Compound  Symmetry  System  Functional  Remark  Result
WInO₄  P2₁/c  N at the O position (2-fold site), substituted fraction x = 1/16  DFT-PBEsol  -  density of states within about 0.4 eV of the Fermi energy 0.341 states/eV per atom
Y2Pd5Si2  P4/mmm  Zn substituting for Si, 1 in 8  DFT-HSE06  -  density of states within about 0.4 eV of the Fermi energy 0.284 states/eV per atom
Ca₂Zn₃Ga₄Al  P4̄m2  -  DFT (LDA)  doubtful  density of states within about 0.4 eV of the Fermi energy 0.301 states/eV per atom
C14 NbCo₂  P6₃/mmc  -  mBEEF  -  density of states within about 0.4 eV of the Fermi energy 1.179 states/eV per atom; spin polarization ratio near the Fermi energy -9.11 %; largest single-site spin moment (m_max) 1.677 μ_B
U3Ga5  Cmmm  -  DFT-HSE06  -  density of states within about 0.4 eV of the Fermi energy 0.839 states/eV per atom
Ti₆C₂O  P4₂/mnm  -  AM05  -  density of states within about 0.4 eV of the Fermi energy 0.587 states/eV per atom
LaIrGe2Si  I4mm  -  r2SCAN+D3(BJ)  -  density of states within about 0.4 eV of the Fermi energy 0.298 states/eV per atom
LaZn₂GaGe  Cmme  Al at the Ge position, substituted fraction x = 1/6  SOGGA  -  density of states within about 0.4 eV of the Fermi energy 0.258 states/eV per atom